double perovskite Ba2YbTaO6 by r2SCAN0 → theoretical smallest direct gap 6.18 eV